| Compound | Symmetry | Case | Theory | Remark | ⁶⁹Ga A-tensor eigenvalue of least magnitude [MHz] | Gallium-69 hyperfine parameter along the principal axis of second-strongest coupling [MHz] | ⁶⁹Ga principal hyperfine coupling constant (largest in magnitude) [MHz] |
|---|---|---|---|---|---|---|---|
| wurtzite GaN | P63mc | B on Ga's site next to Mn on Ga's site, charge -1, spin 5/2, about C1 symmetry, nucleus: Ga with 4 N at 1.90 to 1.97 Å, 3.2 Å from the atom with the most spin | HSE06 | the isotropic part lacks core polarization | 7.07 | 7.91 | 9.12 |
| beta-Ga2O3 | C2/m | Si on Ga's site next to Ti on Ga's site, charge +1, spin 1/2, on the Ga site with 4 O at a mean 1.84 Å and the Ga site with 6 O at a mean 2.00 Å, about Cs symmetry, nucleus: Ga with 4 O at 1.82 to 1.86 Å, 3.3 Å from the atom with the most spin, mean of 2 alike | HSE06 | rough, as it's sensitive to the k-mesh; the isotropic part lacks core polarization | 43.0 | 43.7 | 47.6 |
| zinc-blende GaP | F-43m | Zn on Ga's site next to Zn on Ga's site, charge -1, spin 1/2, about C2v symmetry, nucleus: Ga with 4 P at 2.36 to 2.38 Å, 5.91 Å from the atom with the most spin, mean of 2 alike | HSE06 | probably depends on the cell's size; rough, as it's sensitive to the k-mesh; the isotropic part lacks core polarization | -6.22 | -19.9 | -20.6 |